[DFT-r2SCAN] Hg4Mg3Se2Te5 [R3m, #160]: formation energy = -0.61 eV/atom
[PET-OMat-S+D3(BJ) (machine-learned potential)] CdGePBi [I212121, #24]: formation energy = 0.14 eV/atom
[DFT (LDA)] BaZn2Si2 [P-3m1, #164]: N(E) within ~0.2 eV of EF = 0.571 states/eV per atom
[WC] AlB2P2Sb [P3m1], on the lattice of GaB2P2Sb: theoretical band gap = 0.35 eV
[HISS] LuScAsTe [R3m, #160]: theoretical band gap = 0.00 eV
[DFT-r2SCAN] HfTiO4 [I41md]: cell volume per atom = 11.5 Å3/atom
[SevenNet-0 (machine-learned potential)] Rb2MgH4 [I4/mmm, #139]: cell volume per atom = 18.1 Å3/atom
[DFT-PBEsol] CdB2GeO6 [R-3, #148], on the lattice of MgB2GeO6: theoretical band gap = 4.36 eV
[DFT-PBEsol] KRbLaYS4 [P2/m]: cell volume per atom = 27.5 Å3/atom
[DFT-r2SCAN] HfTiWN3 [I4mm, #107]: density = 11.83 g/cm3, mean nearest-neighbour (NN) spacing = 2.120 Å, a-axis lattice constant = 3.081 Å, lattice constant c = 13.37 Å, average of the 6 shortest interatomic distances from the W site = 2.211 Å
[DFT (LDA)] Pb2AlTaO6 [Fm-3m, #225]: directionally averaged hole effective mass (harmonic mean) = 0.431 m_0
[DFT-r2SCAN] Ag5Cu3 [P4/mmm, #123], -1.5% uniaxial strain along [110]: cell volume per atom = 15.1 Å3/atom
[AFQMC] Al3BP4 [Pmm2, #25]: cohesive energy of the solid = 4.404 eV/atom
[DFT-HSE06] ordered AgAlS0.5Te1.5 [C2, #5]: formation energy = -0.58 eV/atom
[DFT (LDA)] ZnCu3 [Fm-3m]: N(E) within ~0.2 eV of EF = 0.291 states/eV per atom, avg. Fermi velocity vF = 11.68 10⁵ m/s
[DFT-PBEsol] NbNiIrPt [Pmmm]: theoretical band gap = 0.00 eV
[PET-OMat-S (machine-learned potential)] Zr2Te [P63/mmc], on the lattice of Zr2Se: lowest optical phonon frequency at Γ (imaginary shown as negative) = 74.82 cm-1
[r2SCAN+D3(BJ)] Si2CGe [P63mc], -2.25% biaxial strain in the (0001) plane: cell volume per atom = 14.5 Å3/atom
[SevenNet-l3i5 (machine-learned potential)] ordered Hg0.5Zn0.5SnBi2 [I-4, #82]: lowest optical phonon frequency at Γ (imaginary shown as negative) = 12.41 cm-1
[DFT-PBEsol] RbCdYBr5Cl [P1, #1], +1% uniaxial strain along [001]: elastic strain energy = 0.074 meV/atom, σ (uniaxial, tension positive) = 0.065 GPa
[r2SCAN+SOC] BeCdPb2Bi4 [I-4, #82] (remark: doubtful: it includes the strain energy of another functional's geometry): formation energy = 0.14 eV/atom
[DFT-PBEsol] ordered Hg0.375Zn0.625S0.625Se0.375 [P3m1, #156], +2.4% biaxial strain in the (0001) plane, other dimensions held: elastic strain energy = 10.61 meV/atom, average of the two in-plane principal stresses (tension taken as positive) = 2.993 GPa
[MACE-MPA-0 (machine-learned potential)] Cs2KOI [P4/mmm, #123]: K0 = 19 GPa
[DFT-r2SCAN] ordered Hf0.5Ti1.5MoPt [I4mm, #107], +1.2% biaxial strain in the (110) plane: a-axis lattice constant = 4.548 Å, lattice constant c = 12.71 Å, density = 11.43 g/cm3, mean nearest-neighbour (NN) spacing = 2.743 Å, min. Ti–1NN distance = 2.704 Å, maximum first-shell bond length around titanium = 3.309 Å
[DFT-PBEsol] TaAs [I41md, #109], at 12 GPa: second-order elastic constant C44 = 106.0 GPa, Voigt-Reuss-Hill Poisson ratio ν_VRH = 0.298, longitudinal sound speed in the polycrystalline material = 5.460 km s⁻¹, shear sound speed (polycrystalline) = 2.927 km s⁻¹, θD^el = 385.0 K
[DFT-PBEsol] Na4GaI5 [I4/m, #87]: directionally averaged hole effective mass (harmonic mean) = 0.520 m_0, Hill-averaged shear modulus GH = 9.05 GPa, Young's modulus (Voigt–Reuss–Hill average) = 23.24 GPa, Voigt-Reuss-Hill Poisson ratio ν_VRH = 0.283, longitudinal sound speed in the polycrystalline material = 2.737 km s⁻¹
[DFT-r2SCAN] Ta2Si3C5 [P3m1, #156], -2.25% uniaxial strain along [0001]: lowest optical phonon frequency at Γ (imaginary shown as negative) = 65.97 cm-1
[DFT-HSE06] K2AlTlTe4 [I-42m]: lowest optical phonon frequency at Γ (imaginary shown as negative) = 45.51 cm-1
[MACE-MPA-0 (machine-learned potential)] Ba3Zr2PbO9 [P-3m1]: lowest optical phonon frequency at Γ (imaginary shown as negative) = -49.91 cm-1
[r2SCAN+SOC] AuPd3In2 [Amm2, #38]: theoretical band gap = 0.00 eV
[BEEF-vdW] Cs3KAuCl3 [P4/mmm, #123]: K0 = 11 GPa
[DFT-PBEsol] ordered TiPtSi0.75Ge0.25 [P-43m, #215]: formation energy = -0.97 eV/atom